Within rev-vdW-DF2, atomic C coadsorbed with 4.0 preadsorbed I atoms per nm² on Rh(111) (slab cell with a surface area of 1.01 nm²) is found to have a shortest bond from adsorbate C to surface Rh of 1.86 Å.
adsorbed CH2CCHCCH on Al/Rh-terminated RhAl(110) was studied in rev-vdW-DF2, where its shortest bond from adsorbate C to surface Rh equals 2.07 Å, its shortest bond from adsorbate C to surface Al equals 2.03 Å, its longest C-H bond length within the adsorbate equals 1.10 Å and its longest C-C bond length within the adsorbate equals 1.47 Å.